Simulation summary

Q: What does LDA give for monoclinic AgAlO8S2 [C2/m]?
A: The computed bandgap energy is 3.40 eV.

Task: estimate the LDA result for Ni2Pt2Al5Si3 [Fmm2].
Answer: computed bandgap energy 0.00 eV

Task: estimate the PBEsol result for the (110) surface plane of tetragonal CuHfPd [P4/mmm] (film thickness 7.1 Å).
Answer: computed bandgap energy 0.00 eV

Q: What does HSE06 give for monoclinic Ca2NSbZn [P21/m]?
A: The computed bandgap energy is 0.87 eV.

Task: estimate the HSE06 result for the (11-20) surface of Co3Ni [R-3m] (6.1 Å film).
Answer: computed bandgap energy 0.00 eV

Task: estimate the r2SCAN result for the (100) surface plane of orthorhombic Ag3Sn [Imm2] (film thickness 6.3 Å).
Answer: computed bandgap energy 0.00 eV
As measured, bulk Ag3Sn (Pmmn) has a band gap of 0 eV (a metal, no gap).

Q: What does r2SCAN give for Zr4SnC2Se [P-6m2]?
A: The computed bandgap energy is 0.00 eV.

Task: estimate the HLE17 result for the (100) surface plane of monoclinic C6Nb3TaTi2 [C2/m] (film thickness 9.3 Å).
Answer: computed bandgap energy 0.00 eV